Calculated properties

* 2H-CSi, starting from the wurtzite structure: vdW-DF-cx (remark: doubtful: it includes the strain energy of another functional's geometry) total energy with respect to the R3m structure 5.55 meV atom⁻¹